{"formula": "indium gallium oxide (amorphous, 1 In per 5 Ga)", "case": "O atom (bonded to 1 In and 2 Ga; 2.94 Å from the defect) at an O vacancy (charge +2; the missing O was bonded to 3 Ga; nearest metals Ga at 1.4 Å, Ga at 2.2 Å, Ga at 2.4 Å, Ga at 3.4 Å and Ga at 3.5 Å)", "xc": "DFT-r2SCAN", "remark": "not checked against measurements; a learned potential made the glass; the structure isn't a minimum in HSE06; includes a lasting rearrangement of the glass; without the cell's charged background, about 0.2 eV higher per unit of positive charge; with the core hole its sign may differ", "initial-state O 1s binding-energy shift (relative to its element's mean in the defect-free film) [eV]": -0.41, "initial-state O 1s binding-energy shift (relative to the same atom without the defect) [eV]": -0.04}
{"formula": "reaction Ta((CH3)3CN)(N(CH3)2)2(NH)* → Ta((CH3)3CN)(N(CH3)2)(NH)* + N(CH3)2* on N-terminated ε-TaN(10-11)", "xc": "rev-vdW-DF2", "remark": "this method puts whole depositions too far uphill", "reaction energy (each species adsorbed separately) [eV]": -1.30}
{"formula": "rhombohedral barium titanium oxide", "sg": "R3m", "case": "substitutional boron impurity at the oxygen site", "xc": "DD-RSH-CAM", "remark": "not converged with the cell's size; the carriers may be the host's own; a charge may not be stable", "transition level below conduction band (-2/-3) [eV]": 0.66}
{"formula": "β-Si3N4(0001) with 6.0 NH2 and 6.0 NH per nm², after adding 1.3 HF per nm²", "case": "recoil ejection of HF from the surface, 1.511 eV recoil of HF as a whole along the outward surface normal, no covalent bonds to the surface, F 0.94 Å below the highest atom, 1.50 nm² cell, 0 K, single trajectory", "xc": "r2SCAN molecular dynamics", "remark": "may be off, as the trajectory didn't conserve energy well", "kinetic energy of the HF along the normal (at 14.8 fs) [eV]": 1.27, "kinetic energy of the HF along the normal (at 29.8 fs) [eV]": 1.00, "kinetic energy of the HF along the normal (at 46.3 fs) [eV]": 0.76, "kinetic energy of the HF along the normal (at 65.78 fs) [eV]": 0.58, "kinetic energy of the HF along the normal (at 88.13 fs) [eV]": 0.46, "kinetic energy of the HF along the normal (at 113.03 fs) [eV]": 0.40}
{"formula": "ordered GeSe0.75S0.25", "sg": "P-1", "case": "substitutional bismuth impurity at the selenium site, ordered alloy, Wyckoff position 2i, CN = 3 (Ge), d_avg = 2.57 Å, Δμ = 0 relative to the pure elements", "xc": "r2SCAN+rVV10 with HSE06 band edges", "remark": "not checked against measurements", "formation energy with Fermi level in mid gap [eV]": 1.71, "most stable charge with Fermi level in mid gap [e]": -1}
{"formula": "SiH2Cl2 adsorbed on the clean m-ZrO2(001) surface", "case": "adsorbed as the whole molecule, 0.93 per square nanometre", "xc": "HSE06-D3//r2SCAN+rVV10", "remark": "not checked against measurements; the surface is metastable, as it has a lower form; at best metastable, as a reacted form is lower in r2SCAN+rVV10; a bond of the surface opens", "adsorption energy (negative if bound) [eV]": -2.55}
{"formula": "gas-phase oxidative addition TaHCp2 + H2O → TaH2Cp2(OH)", "xc": "ωB97M-V//ωB97X-D3(BJ)", "remark": "this method missed its lab check on transition metals' reaction enthalpies; strong spin-orbit coupling is left out; the path may end in a higher isomer of the product", "reaction enthalpy at 298 K [kJ/mol]": -125.6, "Gibbs energy of reaction at 100 °C and 1 bar [kJ/mol]": -63.1, "Gibbs energy of reaction at 200 °C and 1 bar [kJ/mol]": -46.5, "Gibbs energy of reaction at 300 °C and 1 bar [kJ/mol]": -30.0, "Gibbs energy of reaction at 400 °C and 1 bar [kJ/mol]": -13.7}
{"formula": "reaction AlH3(N(CH3)3)* → AlH2(N(CH3)3)* + H* on Al-terminated γ-TiAl(110) precovered with 8.8 CH3 per nm²", "case": "surface cell area 1.37 nm²", "xc": "rev-vdW-DF2", "remark": "this method missed its lab check on clean surfaces' barriers; the surface itself rearranges; counts from the reactant's rearranged layer; the search may have missed a lower arrangement of the layer; may include a further rebuilding of the surface; the layer is metastable", "energy of the transition state relative to the gas-phase reactant [eV]": -0.68, "energy of the transition state less that on the clean surface, both relative to the gas [eV]": 1.00}
{"formula": "unfunctionalized MgO(100)", "case": "ordered monolayer of the amine C12H27N (R-NH2 → RNH2*, R = dodecyl), coverage 3.25 molecules nm⁻², 2 per surface cell", "xc": "rev-vdW-DF2", "remark": "this kind of calculation missed its lab check; such changes were mostly too negative", "change in work function on coating (the step in the vacuum level, with no band bending) [eV]": -1.38}
{"formula": "cleavage of the Si–O bond in Si(OH)3-OH by aqueous HF2⁻", "case": "6 additional explicit water molecules, 1 M etchant, associative mechanism", "xc": "ωB97M-V/C-PCM//B3LYP-D4", "remark": "this method missed its lab check; in ωB97M-V/SMD it lies below a neighboring minimum, so is no barrier from that side", "Gibbs energy of the second transition state relative to the separated reactants (H transfer, 25 °C) [kJ/mol]": 37.0}
{"formula": "adsorbed SiI2 on the Si-terminated (10-12) surface of TaSi2 at a preadsorbed Si coverage of 15.7 atoms nm⁻²", "case": "surface cell area 1.53 nm²", "xc": "RPBE//rev-vdW-DF2", "remark": "the same calculation in rev-vdW-DF2 missed its lab check on clean surfaces; the surface itself rearranges; the layer rearranges into a lower form than its reference; the layer is metastable", "adsorption energy (negative if bound) [eV]": -1.54}
{"formula": "W diffusion in fcc Rh along the Σ3 (112) symmetric tilt grain boundary with tilt axis [1-10]", "xc": "DFT-PBEsol", "remark": "the same calculation in r2SCAN missed its lab check", "energy of the substitutional W above the most stable state of W there [eV]": 0.00, "energy of the pair of substitutional W and a vacancy on Rh sites above the most stable state of W there [eV]": 1.62, "energy of the W interstitial or interstitialcy above the most stable state of W there [eV]": 3.04}
{"formula": "β-Ga2O3", "sg": "C2/m", "case": "F on O's site next to a vacancy of Ga, on the Ga site with 4 O neighbours at a mean 1.84 Å and the O site with 3 Ga neighbours at a mean 1.91 Å, net spin 3 μB at charge +1 and 2 μB at charge 0, in a metastable form at charge +1", "xc": "DFT-r2SCAN", "remark": "one charge would lose its carrier to a band", "mass-weighted displacement ΔQ between the charge states (+1/0) [amu^½ Å]": 2.16, "largest displacement of an atom between the charge states (+1/0) [Å]": 0.17}
{"formula": "a-SnO2 containing one V_O", "case": "averaged over sites", "xc": "DFT-HSE06", "remark": "a learned potential made the glass; probably too shallow; leaves out levels buried in the valence band, so may be too shallow; some of its traps are shallow in r2SCAN, and may ionise in a larger cell", "filled Kohn-Sham defect level relative to the conduction band minimum (charge 0) [eV]": -0.92}
{"formula": "carborundum", "sg": "P63mc", "case": "hexagonal wurtzite, tensile loading parallel to [0001], cell otherwise free to deform", "xc": "RPBE", "remark": "not checked against measurements", "engineering tensile strain at the peak stress [%]": 15}
{"formula": "initially bare GaAs(110), after adsorbing 13.3 F per nm²", "case": "removal of one surface atom as AsF3(g), 1.35 nm² cell", "xc": "HSE06//r2SCAN+rVV10", "remark": "not checked against measurements; a rebuilt layer, which a real surface needn't reach; an upper bound", "removal energy (at the easiest site found, with any ligands taken from the surface) [eV]": 3.07}
{"formula": "aqueous HF2⁻ attack on the Si-H bond of the H-rich nitride or polysilazane model cluster SiH2(NH2)-H", "case": "3 additional explicit water molecules, 1 M etchant, associative mechanism", "xc": "DLPNO-CCSD(T)/CBS//B3LYP-D4 plus ωB97M-V/SMD solvation", "remark": "this method missed its lab check", "Gibbs energy of the reactant complex relative to the separated reactants (25 °C) [kJ/mol]": 34.5, "Gibbs energy of the first transition state relative to the separated reactants (Si-F forms, 25 °C) [kJ/mol]": 43.6, "Gibbs energy of the first intermediate relative to the separated reactants (adduct, 25 °C) [kJ/mol]": -29.9, "Gibbs energy of the second transition state relative to the separated reactants (Si-F forms, 25 °C) [kJ/mol]": 8.6, "Gibbs energy of the second intermediate relative to the separated reactants (adduct, 25 °C) [kJ/mol]": -13.8, "Gibbs energy of the third transition state relative to the separated reactants (Si-H breaks, 25 °C) [kJ/mol]": 41.6}
{"formula": "elemental ruthenium", "sg": "P63/mmc", "case": "pair of substitutional tungsten (replacing ruthenium) and interstitial oxygen atoms, supercell size: 96 sites", "xc": "PBEsol on rescaled r2SCAN geometries", "remark": "not checked against measurements; the interaction reaches far, so further shells and periodic images may matter", "binding energy (of the most stable configuration found, positive if they attract) [eV]": 0.359}
{"formula": "molybdenum monophosphide", "sg": "P-6m2", "case": "vacancy-mediated migration of indium, on the P sublattice, in a pair with one P vacancy", "xc": "DFT-r2SCAN", "remark": "not checked against measurements; activation energies built on it missed their lab check", "migration barrier (within the (001) plane) [eV]": 1.93, "upper bound on the migration barrier (in all three dimensions) [eV]": 4.38, "top of the highest hop in which the guest moves (above the lowest guest-vacancy pair) [eV]": 1.93}
{"formula": "gas-phase VCl4 + AlH(CH3)2 ligand-exchange product complex before dissociation into VHCl3 and Al(CH3)2Cl", "case": "2S+1 = 2", "xc": "PBE0-D3(BJ)//ωB97X-D3(BJ)", "remark": "not checked against measurements", "enthalpy at 298 K relative to the separated reactants [kJ/mol]": -125.3}
{"formula": "a-In2O3", "case": "O atom (neighbours In at 2.15 Å (which has 5 O), In at 2.16 Å (5 O), In at 2.27 Å (4 O), In at 2.33 Å (6 O); 2.94 Å from the defect) at an O vacancy (charge 0; the missing O was bonded to 3 In; nearest metals In at 1.9 Å, In at 2.0 Å, In at 2.3 Å, In at 2.5 Å and In at 3.4 Å)", "xc": "r2SCAN with half a core hole", "remark": "such values missed their lab check; a learned potential made the glass; it may ionize in a larger cell; includes a lasting rearrangement of the glass", "shift of the onset of the O K-edge absorption (relative to the same atom without the defect) [eV]": 0.15, "shift of the centroid of the O K-edge absorption (relative to the same atom without the defect) [eV]": -0.15}
{"formula": "Hf(NEtMe)4 adsorbed on bare TiN(111), ending in Ti", "case": "coverage 0.68 per nm², intact", "xc": "rev-vdW-DF2", "remark": "may include a change of the slab's magnetic state; at best metastable, as a reacted form is lower in r2SCAN+rVV10", "shortest bond from adsorbate N to surface Ti [Å]": 2.23}
{"formula": "bare RuAl(110)", "case": "ordered monolayer of the phosphonic acid C11H26NO3P (R-PO(OH)2 → RPO3H* + ½ H2, R = 11-aminoundecyl), 3.19 molecules per nm², 2 per cell", "xc": "rev-vdW-DF2", "remark": "this kind of calculation missed its lab check; r2SCAN+rVV10's magnetism here may be an artefact; such tilts were far too large", "mean tilt of the tails from the surface normal [degrees]": 57.5}
{"formula": "Ge(100)-2×1 surface saturated with H–Ge–Ge–OH dimers, all oriented the same way within a row", "case": "surface O atom (bonded to Ge, and to Mg of the adsorbate; level with the adsorbate-free surface's top heavy atom) beside the adsorbed product of the step O-H* + MgCp2 → O-Mg(C5H5)* + CpH, adsorbate coverage of 0.78 per nm²", "xc": "HSE06 ΔSCF on r2SCAN+rVV10 geometries", "remark": "its lab check passed, but had no case like this; the product may have lower forms", "core-level O 1s binding energy (from the vacuum level of the adsorbate-free surface, calibrated to one measured line) [eV]": 533.71}